{"compound": "Ti2CuZn5", "space_group": "I4/mmm, tetragonal", "method": "r2SCAN meta-GGA", "d ln μ/d ln V of the magnetic moment μ": 0.80, "bulk modulus (K) [GPa]": 116}
{"compound": "Ti4Mn2In5", "space_group": "P2/m, monoclinic", "method": "r2SCAN meta-GGA", "d ln μ/d ln V of the magnetic moment μ": 1.77, "bulk modulus (K) [GPa]": 82.2}